{"compound": "oxygen vacancy (V_O) close to the interface of SnO(001) with amorphous Al2O3", "system": "7.6 Å into the SnO from interface 2, at a site bonded to 4 Sn", "method": "r2SCAN+rVV10", "remark": "one site in one model; one charge is only metastable; the same calculation in HSE06 missed its lab check", "ε(+1/0) − E_VBM, SnO [eV]": -0.23}